Computed values

r²SCAN gives BrCdS₂Sb in C2/m, No. 12 a mean Sb–neighbor distance (5 nearest neighbors) of 2.747 angstrom.